DFT results

gas-phase ligand exchange Sc(MeCp)3 + Al(CH3)3 → Sc(MeCp)2(CH3) + Al(MeCp)(CH3)2 by transition-state theory with Eckart tunneling on PW6B95-D3(BJ)//ωB97X-D3(BJ) (remark: not checked against measurements; overstated, as the saddle lies below the reactants) => log10 of the rate constant in cm³ molecule⁻¹ s⁻¹ (100 °C, high-pressure limit) -16.1, log10 of the rate constant in cm³ molecule⁻¹ s⁻¹ (200 °C, high-pressure limit) -15.2, log10 of the rate constant in cm³ molecule⁻¹ s⁻¹ (300 °C, high-pressure limit) -15.2, log10 of the rate constant in cm³ molecule⁻¹ s⁻¹ (400 °C, high-pressure limit) -15.2